tantalum [No. 229], C at a vacancy trap site, C next to 6 Ta
functional: DFT-r2SCAN
C LVM energy (lowest of 3 modes, fixed host): 70 meV
intermediate ħω of the three localized C modes in a rigid host lattice: 71 meV
highest vibrational mode energy ħω of C (host atoms fixed): 94 meV

Ni<sub>2</sub>Al<sub>3</sub> [No. 164], C<sub>i</sub> migration, at the highest saddle for diffusion in three dimensions, C next to 2 Ni and 3 Al
functional: DFT-r2SCAN
lower local-mode energy ħω_⊥ of carbon transverse to the path (frozen host): 51 meV
higher vibrational energy ħω of C perpendicular to the migration path (host atoms fixed): 96 meV

titanium aluminide [No. 123], bound C–vacancy pair, with the vacancy on the Ti site,, C next to 2 Al and 3 Ti
functional: DFT-r2SCAN
remark: run without spin, though r2SCAN would give the crystal moments
C LVM energy (lowest of 3 modes, fixed host): 48 meV
intermediate ħω of the three localized C modes in a rigid host lattice: 76 meV
highest vibrational mode energy ħω of C (host atoms fixed): 82 meV

Nb [Im-3m], C migration by the interstitial mechanism, at the highest saddle for diffusion in three dimensions, C next to 4 Nb
functional: DFT-r2SCAN
lower local-mode energy ħω_⊥ of carbon transverse to the path (frozen host): 74 meV
higher vibrational energy ħω of C perpendicular to the migration path (host atoms fixed): 74 meV

titanium disilicide [No. 70], bound C–vacancy pair, with the vacancy on the Si site,, C next to 3 Si and 1 Ti
functional: DFT-r2SCAN
C LVM energy (lowest of 3 modes, fixed host): 38 meV
intermediate ħω of the three localized C modes in a rigid host lattice: 59 meV
highest vibrational mode energy ħω of C (host atoms fixed): 75 meV

RuSi [Pm-3m], C migration by the interstitial mechanism, at the highest saddle for diffusion in three dimensions, C next to 3 Si and 2 Ru
functional: DFT-r2SCAN
lower local-mode energy ħω_⊥ of carbon transverse to the path (frozen host): 99 meV
higher vibrational energy ħω of C perpendicular to the migration path (host atoms fixed): 103 meV

rhodium [No. 225], C<sub>i</sub> migration, at the highest saddle for diffusion in three dimensions, C next to 4 Rh
functional: DFT-r2SCAN
lower local-mode energy ħω_⊥ of carbon transverse to the path (frozen host): 97 meV
higher vibrational energy ħω of C perpendicular to the migration path (host atoms fixed): 97 meV

titanium [No. 194], C<sub>i</sub> migration, at the highest saddle for diffusion in three dimensions, C next to 6 Ti
functional: DFT-r2SCAN
lower local-mode energy ħω_⊥ of carbon transverse to the path (frozen host): 58 meV
higher vibrational energy ħω of C perpendicular to the migration path (host atoms fixed): 86 meV

cobalt [No. 225], C at a vacancy trap site, ferromagnetic, C next to 5 Co
functional: RPBE
C LVM energy (lowest of 3 modes, fixed host): 47 meV
intermediate ħω of the three localized C modes in a rigid host lattice: 79 meV
highest vibrational mode energy ħω of C (host atoms fixed): 79 meV

iridium monosilicide [No. 62], C<sub>i</sub> migration, at the highest saddle for diffusion within the (100) plane, C next to 2 Si and 2 Ir
functional: DFT-r2SCAN
lower local-mode energy ħω_⊥ of carbon transverse to the path (frozen host): 71 meV
higher vibrational energy ħω of C perpendicular to the migration path (host atoms fixed): 95 meV

dinickel silicide [No. 62], C in an interstitial position (C<sub>i</sub>), most stable site, C next to 2 Si and 4 Ni
functional: DFT-r2SCAN
C LVM energy (lowest of 3 modes, fixed host): 65 meV
intermediate ħω of the three localized C modes in a rigid host lattice: 80 meV
highest vibrational mode energy ħω of C (host atoms fixed): 105 meV

nickel [No. 225], C at a vacancy trap site, ferromagnetic, C next to 6 Ni
functional: RPBE
C LVM energy (lowest of 3 modes, fixed host): 76 meV
intermediate ħω of the three localized C modes in a rigid host lattice: 76 meV
highest vibrational mode energy ħω of C (host atoms fixed): 76 meV

ruthenium aluminide [No. 221], bound C–vacancy pair, with the vacancy on the Ru site,, C next to 2 Al and 3 Ru
functional: DFT-r2SCAN
C LVM energy (lowest of 3 modes, fixed host): 58 meV
intermediate ħω of the three localized C modes in a rigid host lattice: 88 meV
highest vibrational mode energy ħω of C (host atoms fixed): 105 meV

tantalum nitride [No. 187], C<sub>i</sub> migration, at rest C takes a site of N and pushes that atom out, at the highest saddle for diffusion within the (001) plane, C next to 3 N and 6 Ta
functional: DFT-r2SCAN
lower local-mode energy ħω_⊥ of carbon transverse to the path (frozen host): 64 meV
higher vibrational energy ħω of C perpendicular to the migration path (host atoms fixed): 94 meV

dititanium nitride [No. 136], bound C–vacancy pair, with the vacancy on the Ti site,, C next to 6 Ti and 1 N
functional: DFT-r2SCAN
C LVM energy (lowest of 3 modes, fixed host): 54 meV
intermediate ħω of the three localized C modes in a rigid host lattice: 75 meV
highest vibrational mode energy ħω of C (host atoms fixed): 98 meV